Calculated properties

We ran AMSET without the carriers' screening of phonons (r²SCAN's bands fitted to HSE06's, with spin-orbit coupling) on ZnCd2MgSb4 (Pc) (temperature: 600, bands: hse06, carriers: electrons, doping: 19) and found that its AMSET-predicted Seebeck coefficient α at 600 K for 10¹⁹ cm⁻³ electron doping is -345 μV/K, its maximum n-type power factor at 600 K (AMSET) is 56.9 μW/(cm K²), its maximum n-type power factor along the best axis at 600 K (AMSET) is 66.0 μW/(cm K²), its n-type power factor anisotropy at 600 K (AMSET, best-axis peak over worst-axis value at the same doping) is 1.5 and its peak n-type ZT at 600 K with an assumed lattice thermal conductivity is 1.65. We ran AMSET without the carriers' screening of phonons (r²SCAN's bands fitted to HSE06's, with spin-orbit coupling) on TlInSe2 (R-3m) (temperature: 600, bands: hse06, carriers: electrons, doping: 19) and found that its AMSET-predicted Seebeck coefficient α at 600 K for 10¹⁹ cm⁻³ electron doping is -288 μV/K, its maximum n-type power factor at 600 K (AMSET) is 13.2 μW/(cm K²), its maximum n-type power factor along the best axis at 600 K (AMSET) is 17.6 μW/(cm K²), its n-type power factor anisotropy at 600 K (AMSET, best-axis peak over worst-axis value at the same doping) is 1.6 and its peak n-type ZT at 600 K with an assumed lattice thermal conductivity is 0.51. We ran AMSET without the carriers' screening of phonons (r²SCAN's bands fitted to HSE06's, with spin-orbit coupling) on NaTl6In7S14 (R-3) (temperature: 600, bands: hse06, carriers: electrons, doping: 19) and found that its AMSET-predicted Seebeck coefficient α at 600 K for 10¹⁹ cm⁻³ electron doping is -321 μV/K, its maximum n-type power factor at 600 K (AMSET) is 8.6 μW/(cm K²), its maximum n-type power factor along the best axis at 600 K (AMSET) is 10.2 μW/(cm K²), its n-type power factor anisotropy at 600 K (AMSET, best-axis peak over worst-axis value at the same doping) is 1.3 and its peak n-type ZT at 600 K with an assumed lattice thermal conductivity is 0.39. When HgMgSi2As4 (I-4) is calculated with AMSET without the carriers' screening of phonons (r²SCAN's bands fitted to HSE06's, with spin-orbit coupling), the AMSET-predicted Seebeck coefficient α at 600 K for 10¹⁹ cm⁻³ electron doping is -205 μV/K and the polar optical phonon scattering rate of electrons in the pure crystal at 600 K is 34.7 per ps. When ScGe2SbTe6 (R3) (temperature: 600, bands: hse06, carriers: electrons, doping: 19) is calculated with AMSET without the carriers' screening of phonons (r²SCAN's bands fitted to HSE06's, with spin-orbit coupling), the AMSET-predicted Seebeck coefficient α at 600 K for 10¹⁹ cm⁻³ electron doping is -487 μV/K, the maximum n-type power factor at 600 K (AMSET) is 19.9 μW/(cm K²), the maximum n-type power factor along the best axis at 600 K (AMSET) is 28.8 μW/(cm K²), the n-type power factor anisotropy at 600 K (AMSET, best-axis peak over worst-axis value at the same doping) is 13.2 and the peak n-type ZT at 600 K with an assumed lattice thermal conductivity is 0.76. We ran AMSET without the carriers' screening of phonons (r²SCAN's bands fitted to HSE06's, with spin-orbit coupling) on IrRhS3 (Pca2_1) (temperature: 600, bands: hse06, carriers: electrons, doping: 19) and found that its AMSET-predicted Seebeck coefficient α at 600 K for 10¹⁹ cm⁻³ electron doping is -403 μV/K, its maximum n-type power factor at 600 K (AMSET) is 22.4 μW/(cm K²), its maximum n-type power factor along the best axis at 600 K (AMSET) is 43.7 μW/(cm K²), its n-type power factor anisotropy at 600 K (AMSET, best-axis peak over worst-axis value at the same doping) is 15.1 and its peak n-type ZT at 600 K with an assumed lattice thermal conductivity is 0.72. We ran AMSET without the carriers' screening of phonons (r²SCAN's bands fitted to HSE06's, with spin-orbit coupling) on sulvanite-type VCu3Te4 (temperature: 600, bands: hse06, carriers: electrons, doping: 19) and found that its AMSET-predicted Seebeck coefficient α at 600 K for 10¹⁹ cm⁻³ electron doping is -531 μV/K, its maximum n-type power factor at 600 K (AMSET) is 50.7 μW/(cm K²), its maximum n-type power factor along the best axis at 600 K (AMSET) is 50.7 μW/(cm K²), its n-type power factor anisotropy at 600 K (AMSET, best-axis peak over worst-axis value at the same doping) is 1.0 and its peak n-type ZT at 600 K with an assumed lattice thermal conductivity is 1.49. When ScTl3Si2Te6 (P-31c) (temperature: 600, bands: hse06, carriers: electrons, doping: 19) is calculated with AMSET without the carriers' screening of phonons (r²SCAN's bands fitted to HSE06's, with spin-orbit coupling), the AMSET-predicted Seebeck coefficient α at 600 K for 10¹⁹ cm⁻³ electron doping is -303 μV/K, the maximum n-type power factor at 600 K (AMSET) is 7.8 μW/(cm K²), the maximum n-type power factor along the best axis at 600 K (AMSET) is 8.4 μW/(cm K²), the n-type power factor anisotropy at 600 K (AMSET, best-axis peak over worst-axis value at the same doping) is 1.3 and the peak n-type ZT at 600 K with an assumed lattice thermal conductivity is 0.37. When Th3P4 (I-43d) (temperature: 600, bands: hse06, carriers: electrons, doping: 19) is calculated with AMSET without the carriers' screening of phonons (r²SCAN's bands fitted to HSE06's, with spin-orbit coupling), the AMSET-predicted Seebeck coefficient α at 600 K for 10¹⁹ cm⁻³ electron doping is -283 μV/K, the maximum n-type power factor at 600 K (AMSET) is 20.7 μW/(cm K²), the maximum n-type power factor along the best axis at 600 K (AMSET) is 20.7 μW/(cm K²), the n-type power factor anisotropy at 600 K (AMSET, best-axis peak over worst-axis value at the same doping) is 1.0 and the peak n-type ZT at 600 K with an assumed lattice thermal conductivity is 0.71. When Bi2AgTlSe4 (R-3m) (temperature: 600, bands: hse06, carriers: electrons, doping: 19) is calculated with AMSET without the carriers' screening of phonons (r²SCAN's bands fitted to HSE06's, with spin-orbit coupling), the AMSET-predicted Seebeck coefficient α at 600 K for 10¹⁹ cm⁻³ electron doping is -240 μV/K, the maximum n-type power factor at 600 K (AMSET) is 5.6 μW/(cm K²), the maximum n-type power factor along the best axis at 600 K (AMSET) is 16.2 μW/(cm K²), the n-type power factor anisotropy at 600 K (AMSET, best-axis peak over worst-axis value at the same doping) is 3.6 and the peak n-type ZT at 600 K with an assumed lattice thermal conductivity is 0.28. We ran AMSET without the carriers' screening of phonons (r²SCAN's bands fitted to HSE06's, with spin-orbit coupling) on Rb2InGaTe4 (I-42m) (temperature: 600, bands: hse06, carriers: electrons, doping: 19) and found that its AMSET-predicted Seebeck coefficient α at 600 K for 10¹⁹ cm⁻³ electron doping is -250 μV/K, its maximum n-type power factor at 600 K (AMSET) is 4.6 μW/(cm K²), its maximum n-type power factor along the best axis at 600 K (AMSET) is 6.2 μW/(cm K²), its n-type power factor anisotropy at 600 K (AMSET, best-axis peak over worst-axis value at the same doping) is 1.6 and its peak n-type ZT at 600 K with an assumed lattice thermal conductivity is 0.21. We ran AMSET without the carriers' screening of phonons (r²SCAN's bands fitted to HSE06's, with spin-orbit coupling) on Al2NaKSb8 (Pm) and found that its AMSET-predicted Seebeck coefficient α at 600 K for 10¹⁹ cm⁻³ electron doping is -204 μV/K, its polar optical phonon scattering rate of electrons in the pure crystal at 600 K is 53.9 per ps, its relative contribution of polar optical phonons to electron scattering in the pure crystal at 600 K is 91 % and its AMSET n-type conductivity at 600 K for n = 10¹⁹ cm⁻³ is 301 S/cm. When InTl3Se4 (I-42m) (temperature: 600, bands: hse06, carriers: electrons, doping: 19) is calculated with AMSET without the carriers' screening of phonons (r²SCAN's bands fitted to HSE06's, with spin-orbit coupling), the AMSET-predicted Seebeck coefficient α at 600 K for 10¹⁹ cm⁻³ electron doping is -371 μV/K, the maximum n-type power factor at 600 K (AMSET) is 10.4 μW/(cm K²), the maximum n-type power factor along the best axis at 600 K (AMSET) is 12.0 μW/(cm K²), the n-type power factor anisotropy at 600 K (AMSET, best-axis peak over worst-axis value at the same doping) is 1.3 and the peak n-type ZT at 600 K with an assumed lattice thermal conductivity is 0.46. When NbAu2CuTe4 (P-42m) (temperature: 600, bands: hse06, carriers: electrons, doping: 19) is calculated with AMSET without the carriers' screening of phonons (r²SCAN's bands fitted to HSE06's, with spin-orbit coupling), the AMSET-predicted Seebeck coefficient α at 600 K for 10¹⁹ cm⁻³ electron doping is -509 μV/K, the maximum n-type power factor at 600 K (AMSET) is 28.4 μW/(cm K²), the maximum n-type power factor along the best axis at 600 K (AMSET) is 44.9 μW/(cm K²), the n-type power factor anisotropy at 600 K (AMSET, best-axis peak over worst-axis value at the same doping) is 2.2 and the peak n-type ZT at 600 K with an assumed lattice thermal conductivity is 1.08. When Sn3Zn2Te5 (R3m) (temperature: 600, bands: hse06, carriers: electrons, doping: 19) is calculated with AMSET without the carriers' screening of phonons (r²SCAN's bands fitted to HSE06's, with spin-orbit coupling), the AMSET-predicted Seebeck coefficient α at 600 K for 10¹⁹ cm⁻³ electron doping is -334 μV/K, the maximum n-type power factor at 600 K (AMSET) is 20.9 μW/(cm K²), the maximum n-type power factor along the best axis at 600 K (AMSET) is 24.2 μW/(cm K²), the n-type power factor anisotropy at 600 K (AMSET, best-axis peak over worst-axis value at the same doping) is 1.7 and the peak n-type ZT at 600 K with an assumed lattice thermal conductivity is 0.82. When BiTlS2 (R-3m) (temperature: 600, bands: hse06, carriers: electrons, doping: 19) is calculated with AMSET without the carriers' screening of phonons (r²SCAN's bands fitted to HSE06's, with spin-orbit coupling), the AMSET-predicted Seebeck coefficient α at 600 K for 10¹⁹ cm⁻³ electron doping is -187 μV/K, the maximum n-type power factor at 600 K (AMSET) is 10.0 μW/(cm K²), the maximum n-type power factor along the best axis at 600 K (AMSET) is 10.5 μW/(cm K²), the n-type power factor anisotropy at 600 K (AMSET, best-axis peak over worst-axis value at the same doping) is 1.0 and the peak n-type ZT at 600 K with an assumed lattice thermal conductivity is 0.28. When sulvanite-type TaCu3Te4 (temperature: 600, carriers: electrons, doping: 19) is calculated with AMSET, without screening, in r²SCAN with spin-orbit coupling, the AMSET-predicted Seebeck coefficient α at 600 K for 10¹⁹ cm⁻³ electron doping is -513 μV/K. When ScSbSe3 (R3m) (temperature: 600, bands: hse06, carriers: electrons, doping: 19) is calculated with AMSET without the carriers' screening of phonons (r²SCAN's bands fitted to HSE06's, with spin-orbit coupling), the AMSET-predicted Seebeck coefficient α at 600 K for 10¹⁹ cm⁻³ electron doping is -320 μV/K, the maximum n-type power factor at 600 K (AMSET) is 5.7 μW/(cm K²), the maximum n-type power factor along the best axis at 600 K (AMSET) is 9.0 μW/(cm K²), the n-type power factor anisotropy at 600 K (AMSET, best-axis peak over worst-axis value at the same doping) is 1.1 and the peak n-type ZT at 600 K with an assumed lattice thermal conductivity is 0.21. We ran AMSET without the carriers' screening of phonons (r²SCAN's bands fitted to HSE06's, with spin-orbit coupling) on In2Ag2Te3Se (C2) and found that its AMSET-predicted Seebeck coefficient α at 600 K for 10¹⁹ cm⁻³ electron doping is -121 μV/K and its polar optical phonon scattering rate of electrons in the pure crystal at 600 K is 35.5 per ps. When HgAs2 (P4_12_12) (temperature: 600, bands: hse06, carriers: electrons, doping: 19) is calculated with AMSET without the carriers' screening of phonons (r²SCAN's bands fitted to HSE06's, with spin-orbit coupling), the AMSET-predicted Seebeck coefficient α at 600 K for 10¹⁹ cm⁻³ electron doping is -177 μV/K. When InCsSb4 (C2) (temperature: 600, bands: hse06, carriers: electrons, doping: 19) is calculated with AMSET without the carriers' screening of phonons (r²SCAN's bands fitted to HSE06's, with spin-orbit coupling), the AMSET-predicted Seebeck coefficient α at 600 K for 10¹⁹ cm⁻³ electron doping is -432 μV/K, the maximum n-type power factor at 600 K (AMSET) is 31.5 μW/(cm K²), the maximum n-type power factor along the best axis at 600 K (AMSET) is 39.8 μW/(cm K²), the n-type power factor anisotropy at 600 K (AMSET, best-axis peak over worst-axis value at the same doping) is 1.5 and the peak n-type ZT at 600 K with an assumed lattice thermal conductivity is 1.11. When CdSbP (P4_12_12) (temperature: 600, bands: hse06, carriers: electrons, doping: 19) is calculated with AMSET without the carriers' screening of phonons (r²SCAN's bands fitted to HSE06's, with spin-orbit coupling), the AMSET-predicted Seebeck coefficient α at 600 K for 10¹⁹ cm⁻³ electron doping is -438 μV/K, the maximum n-type power factor at 600 K (AMSET) is 40.6 μW/(cm K²), the maximum n-type power factor along the best axis at 600 K (AMSET) is 57.1 μW/(cm K²), the n-type power factor anisotropy at 600 K (AMSET, best-axis peak over worst-axis value at the same doping) is 6.9 and the peak n-type ZT at 600 K with an assumed lattice thermal conductivity is 1.05. We ran AMSET without the carriers' screening of phonons (r²SCAN's bands fitted to HSE06's, with spin-orbit coupling) on BiSbTe4 (Cm) (temperature: 600, bands: hse06, carriers: electrons, doping: 19) and found that its AMSET-predicted Seebeck coefficient α at 600 K for 10¹⁹ cm⁻³ electron doping is -266 μV/K, its maximum n-type power factor at 600 K (AMSET) is 16.1 μW/(cm K²), its maximum n-type power factor along the best axis at 600 K (AMSET) is 25.8 μW/(cm K²), its n-type power factor anisotropy at 600 K (AMSET, best-axis peak over worst-axis value at the same doping) is 3.0 and its peak n-type ZT at 600 K with an assumed lattice thermal conductivity is 0.59. We ran AMSET without the carriers' screening of phonons (r²SCAN's bands fitted to HSE06's, with spin-orbit coupling) on GeSbTe (Pnna) (temperature: 600, bands: hse06, carriers: electrons, doping: 19) and found that its AMSET-predicted Seebeck coefficient α at 600 K for 10¹⁹ cm⁻³ electron doping is -229 μV/K, its maximum n-type power factor at 600 K (AMSET) is 10.1 μW/(cm K²), its maximum n-type power factor along the best axis at 600 K (AMSET) is 14.5 μW/(cm K²), its n-type power factor anisotropy at 600 K (AMSET, best-axis peak over worst-axis value at the same doping) is 2.2 and its peak n-type ZT at 600 K with an assumed lattice thermal conductivity is 0.45. We ran AMSET without the carriers' screening of phonons (r²SCAN's bands fitted to HSE06's, with spin-orbit coupling) on HgS (C2/c) (temperature: 600, bands: hse06, carriers: electrons, doping: 19) and found that its AMSET-predicted Seebeck coefficient α at 600 K for 10¹⁹ cm⁻³ electron doping is -428 μV/K, its maximum n-type power factor at 600 K (AMSET) is 12.3 μW/(cm K²), its maximum n-type power factor along the best axis at 600 K (AMSET) is 20.1 μW/(cm K²), its n-type power factor anisotropy at 600 K (AMSET, best-axis peak over worst-axis value at the same doping) is 6.1 and its peak n-type ZT at 600 K with an assumed lattice thermal conductivity is 0.49. We ran AMSET without the carriers' screening of phonons (r²SCAN's bands fitted to HSE06's, with spin-orbit coupling) on ScCuSrTe3 (Cmcm) (temperature: 600, bands: hse06, carriers: electrons, doping: 19) and found that its AMSET-predicted Seebeck coefficient α at 600 K for 10¹⁹ cm⁻³ electron doping is -328 μV/K, its maximum n-type power factor at 600 K (AMSET) is 5.2 μW/(cm K²), its maximum n-type power factor along the best axis at 600 K (AMSET) is 11.1 μW/(cm K²), its n-type power factor anisotropy at 600 K (AMSET, best-axis peak over worst-axis value at the same doping) is 6.4 and its peak n-type ZT at 600 K with an assumed lattice thermal conductivity is 0.26. We ran AMSET without the carriers' screening of phonons (r²SCAN's bands fitted to HSE06's, with spin-orbit coupling) on Cd4Sb3As (P21) (temperature: 600, bands: hse06, carriers: electrons, doping: 19) and found that its AMSET-predicted Seebeck coefficient α at 600 K for 10¹⁹ cm⁻³ electron doping is -282 μV/K, its maximum n-type power factor at 600 K (AMSET) is 36.2 μW/(cm K²), its maximum n-type power factor along the best axis at 600 K (AMSET) is 39.4 μW/(cm K²), its n-type power factor anisotropy at 600 K (AMSET, best-axis peak over worst-axis value at the same doping) is 1.2 and its peak n-type ZT at 600 K with an assumed lattice thermal conductivity is 1.11. When Bi4CuGeIr7Te3Se8 (R3) (temperature: 600, bands: hse06, carriers: electrons, doping: 19) is calculated with AMSET without the carriers' screening of phonons (r²SCAN's bands fitted to HSE06's, with spin-orbit coupling), the AMSET-predicted Seebeck coefficient α at 600 K for 10¹⁹ cm⁻³ electron doping is -320 μV/K, the maximum n-type power factor at 600 K (AMSET) is 17.4 μW/(cm K²), the maximum n-type power factor along the best axis at 600 K (AMSET) is 19.6 μW/(cm K²), the n-type power factor anisotropy at 600 K (AMSET, best-axis peak over worst-axis value at the same doping) is 1.2 and the peak n-type ZT at 600 K with an assumed lattice thermal conductivity is 0.41. When Ba2GeP4 (I-42d) (temperature: 600, bands: hse06, carriers: electrons, doping: 19) is calculated with AMSET without the carriers' screening of phonons (r²SCAN's bands fitted to HSE06's, with spin-orbit coupling), the AMSET-predicted Seebeck coefficient α at 600 K for 10¹⁹ cm⁻³ electron doping is -457 μV/K, the maximum n-type power factor at 600 K (AMSET) is 10.1 μW/(cm K²), the maximum n-type power factor along the best axis at 600 K (AMSET) is 16.5 μW/(cm K²), the n-type power factor anisotropy at 600 K (AMSET, best-axis peak over worst-axis value at the same doping) is 2.4 and the peak n-type ZT at 600 K with an assumed lattice thermal conductivity is 0.46. When BaSe2 (I4/mcm) (temperature: 600, bands: hse06, carriers: electrons, doping: 19) is calculated with AMSET without the carriers' screening of phonons (r²SCAN's bands fitted to HSE06's, with spin-orbit coupling), the AMSET-predicted Seebeck coefficient α at 600 K for 10¹⁹ cm⁻³ electron doping is -427 μV/K, the maximum n-type power factor at 600 K (AMSET) is 10.5 μW/(cm K²), the maximum n-type power factor along the best axis at 600 K (AMSET) is 14.0 μW/(cm K²), the n-type power factor anisotropy at 600 K (AMSET, best-axis peak over worst-axis value at the same doping) is 4.0 and the peak n-type ZT at 600 K with an assumed lattice thermal conductivity is 0.47. When AlNaSb4 (Pnma) (temperature: 600, bands: hse06, carriers: electrons, doping: 19) is calculated with AMSET without the carriers' screening of phonons (r²SCAN's bands fitted to HSE06's, with spin-orbit coupling), the AMSET-predicted Seebeck coefficient α at 600 K for 10¹⁹ cm⁻³ electron doping is -352 μV/K, the maximum n-type power factor at 600 K (AMSET) is 26.2 μW/(cm K²), the maximum n-type power factor along the best axis at 600 K (AMSET) is 41.7 μW/(cm K²), the n-type power factor anisotropy at 600 K (AMSET, best-axis peak over worst-axis value at the same doping) is 4.6 and the peak n-type ZT at 600 K with an assumed lattice thermal conductivity is 0.74. We ran AMSET without the carriers' screening of phonons (r²SCAN's bands fitted to HSE06's, with spin-orbit coupling) on ZnHg11S12 (P1) (temperature: 600, bands: hse06, carriers: electrons, doping: 19) and found that its AMSET-predicted Seebeck coefficient α at 600 K for 10¹⁹ cm⁻³ electron doping is -382 μV/K, its maximum n-type power factor at 600 K (AMSET) is 5.2 μW/(cm K²), its maximum n-type power factor along the best axis at 600 K (AMSET) is 7.1 μW/(cm K²), its n-type power factor anisotropy at 600 K (AMSET, best-axis peak over worst-axis value at the same doping) is 3.3 and its peak n-type ZT at 600 K with an assumed lattice thermal conductivity is 0.26.